First-principles data

r2SCAN run on V2Mn3O8 (space group P-1), in the Zn3V2O8 lattice (remark: without LO-TO splitting) finished: top zone-centre optical mode = 851 cm-1